SiC: 4H-SiC with 4 C added and 1 Si removed, in charge state −2, structure 0b1a32 by PBEsol => E − E_start -8.59 eV
HfO2: polar orthorhombic HfO2 with 2 La and 2 H added, and 2 Hf and 1 O removed, in charge state −2, structure d4f65c by PBEsol => E − E_start -4.60 eV
Si: the Si(001) surface with 1 B and 3 Ge added, and 1 Si removed, structure 8031fc by PBEsol => E − E_start -1.54 eV
GaN: GaN with 1 Mg, 2 O and 1 H added, and 1 N removed, in charge state −2, structure 88f329 by PBEsol => E − E_start -1.90 eV
Al2O3: α-Al2O3 with 1 C and 2 Ga added, and 1 Al and 1 O removed, in charge state −1, structure 9b2ba8 by PBEsol => E − E_start -2.08 eV
AlN: AlN with 2 Ge added, and 2 Al and 1 N removed, in charge state +1, structure 8d2099 by PBEsol => E − E_start -1.16 eV
InP: InP with 1 Be, 1 Mg and 2 H added, and 2 In removed, structure 96e5bb by PBEsol => E − E_start 0.18 eV
Ru: the Ru(0001) surface with 3 N and 2 H added, structure 706f58 by PBEsol => E − E_start -1.42 eV
SiO2: α-quartz with 1 C, 1 Na and 1 O added, in charge state +1, structure 101113 by PBEsol => E − E_start 0.78 eV
Cu: the Cu(111) surface with 2 Si and 2 H added, structure 1fb0e6 by r2SCAN => E − E_start -0.30 eV
ZrO2: monoclinic ZrO2 with 3 C and 1 H added, and 2 O removed, in charge state +1, structure 0714e2 by PBEsol => E − E_start -5.31 eV
MgO: MgO with 1 C and 2 O added, and 2 Mg removed, in charge state −2, structure f7ca1a by r2SCAN => E − E_start -0.74 eV
GaAs: the GaAs(110) surface with 1 O, 1 S and 2 H added, structure c2fa44 by PBEsol => E − E_start -1.68 eV
TiN: the TiN(001) surface with 1 N, 1 O and 2 H added, structure 305dfd by PBEsol => E − E_start 1.06 eV
InAs: the InAs(110) surface with 1 O and 1 Si added, structure 98fe42 by PBEsol => E − E_start -0.03 eV
BN: monolayer hexagonal BN with 1 C and 1 O added, and 3 B removed, structure 771daf by r2SCAN => E − E_start -1.32 eV
In2O3: In2O3 with 1 Ga, 1 O and 1 H added, and 1 In removed, in charge state +1, structure 41832c by r2SCAN => E − E_start -0.47 eV
MoS2: monolayer MoS2 with 1 Mo and 3 Si added, structure 06b8e2 by PBEsol => E − E_start -2.61 eV